Calculated properties

Formula, Symmetry, Case, Method, Remark, Result
the reaction Ti(N(CH3)2)2Cl2(g) + 11/6 [AlCl3]2(g) + 9/2 H2(g) → Al3Ti(s) + 2/3 AlCl3(g) + 2 CH3NCH2(g) + 11 HCl(g), -, -, ωB97M(2) with measured sublimation enthalpies and rev-vdW-DF2's formation energy of the solid, the same calculation in ωB97M-V missed its lab check, reaction enthalpy at 298 K 15.64 eV
GaAs, F-43m, "in shear on (110) along [1-10], other stresses relaxed", r²SCAN, -, strain energy (at 1.4% shear strain) 0.5 meV/atom; strain energy (at 3.5% shear strain) 2.9 meV/atom; strain energy (at 7% shear strain) 11.6 meV/atom; strain energy (at 10.5% shear strain) 25.9 meV/atom; strain energy (at 14% shear strain) 45.4 meV/atom; strain energy (at 17.5% shear strain) 69.8 meV/atom
"α-cristobalite SiO2(101) carrying 4.9 Q3 silanols per nm², with 1.2 OH per nm² exchanged for F", -, 1.63 nm² cell, HSE06//r2SCAN+rVV10, -, shift of the vacuum level from the unmodified surface (against the potential deep in the slab) 0.16 eV
non-crystalline In–Ga–Zn oxide with [In]:[Ga]:[Zn] = 1:3:6, -, "O atom (bonded to 2 Ga and 1 Zn; 3.77 Å from the defect) at interstitial H (charge -1; as a hydroxyl; nearest metals Zn at 2.4 Å, Zn at 2.4 Å, Zn at 2.6 Å, Ga at 2.7 Å and Ga at 2.8 Å)", LAK on r2SCAN geometries, "such values missed their lab check; a learned potential made the glass; metals trap two of the electrons, and in HSE06 such forms are almost never as stable as charge +1; includes a lasting rearrangement of the glass", quadrupole coupling C_Q of ¹⁷O 4.05 MHz
third intermediate in the aqueous cleavage of the Ge-O bond of Ge(OH)3-OGe(OH)3 (a cluster model of GeO2) by water, -, "3 further explicit waters, in pure water, associative path; at this point: adduct", ωB97M-V/SMD//B3LYP-D4, -, Ge-O Wiberg bond order (bond to the leaving group) 0.33; intrinsic atomic orbital charge on the central Ge 1.74 e; intrinsic atomic orbital charge on the leaving O -0.80 e
gaseous CrOF, -, name: fluorooxochromium, binary-encounter-Bethe (BEB) theory on Hartree-Fock orbitals with an ωB97M-V threshold, not checked against measurements; its ionization threshold is unsure; Hartree-Fock's electronic state may differ from DFT's, "electron-impact ionization rate coefficient (Maxwellian electrons, kT = 2 eV) 5.5e-17 m³/s; electron-impact ionization rate coefficient (Maxwellian electrons, kT = 3 eV) 5.1e-16 m³/s; electron-impact ionization rate coefficient (Maxwellian electrons, kT = 5 eV) 4e-15 m³/s; electron-impact ionization rate coefficient (Maxwellian electrons, kT = 10 eV) 2.6e-14 m³/s"
2×1-reconstructed Si(001) with all other surface sites terminated by Cl, -, "reaction CH3* + H* → CH4(g) (recombinative desorption) at the two atoms of one dimer (Si-CH3 and Si-H), 2.36 nm² cell", rev-vdW-DF2//r2SCAN+rVV10, not checked against measurements; the reference surface relaxed to a lower form, "reaction energy (to the separated products) 1.93 eV; reaction energy (to the adsorbed products, before desorption) 1.71 eV; desorption energy of the gaseous product 0.22 eV"
the aqueous equilibrium [SnCl2(H2O)2] ⇌ [SnCl2(OH)]⁻ + H2O + H⁺, -, -, ωB97M-V/C-PCM//B3LYP-D4 with no outer waters and a literature proton hydration energy, the same calculation in ωB97M-V/SMD missed its lab check, pKa at 25 °C 1.0
Si-Si scission by F⁻(aq) (Si model cluster: Si(SiH3)2(OH)-SiH3), -, "2 further explicit waters, etchant at 1 mol/L, associative path", LC-ωPBE-D3(BJ)/SMD//B3LYP-D4, this method missed its lab check, "Gibbs energy barrier at 25 °C (largest rise from the reactants or any minimum reached first) 67.5 kJ/mol; log10 of the Eyring rate per bond in s⁻¹ (25 °C, 1 mol/L of etchant) 1.0"
indium phosphide, -, "O-on-P substitution, charge +1, no free-carrier scattering, 1e20 defects/cm³", PBEsol (partly with r2SCAN force constants) + T-matrix and Boltzmann transport, the same calculation in r2SCAN missed its lab check on dopants that give free carriers; the defect's scattering is probably a little low; the change in the bonds probably reaches beyond the atoms calculated, lattice thermal conductivity at 200 K 50.9 W/(m K); lattice thermal conductivity at 400 K 24.6 W/(m K); lattice thermal conductivity at 600 K 15.2 W/(m K)
gas-phase dissociative electron attachment e⁻ + Me2NNH2 → NMe2⁻ + NH2, -, "parent molecule: 1,1-dimethylhydrazine", PBE0-D3(BJ)//ωB97X-D3(BJ), not checked against measurements, thermochemical threshold energy at 0 K 2.08 eV
"bare NiSi(010), in the setting Pnma, whose b is the shortest axis", -, "Cl atom (in CH3Cl2Si; bonded to Si, and to Ni of the surface) of reacted SiMeCl3 (split into CH3Cl2Si (on Ni and Si) and Cl (on Si)), coverage 0.89 per nm²", r2SCAN ΔSCF on r2SCAN+rVV10 geometries, "not checked against measurements; the thin slab distorts; the surface is metastable, as it has a lower form; other products may be lower", "core-level Cl 2p3/2 binding-energy shift (relative to Cl bonded to Si in gaseous SiMeCl3, after adding the adsorbate-free surface's work function) -2.03 eV; initial-state part of the Cl 2p3/2 shift (relative to Cl bonded to Si in gaseous SiMeCl3, after adding the adsorbate-free surface's work function) 0.47 eV; final-state (screening) part of the Cl 2p3/2 shift (relative to Cl bonded to Si in gaseous SiMeCl3, after adding the adsorbate-free surface's work function) -2.50 eV"